crystal  symmetry  method  ΔHf [eV atom⁻¹]
monoclinic AlGa₂PO₇  No. 8  DFT (r2SCAN)  -2.5